First-principles data

PBE+D3(BJ) gives Mg2CdHgI8 (Pm) a MgHgI4–MgCdI4 mixing energy (P21/m endmembers as reference) of 0.113 meV/atom.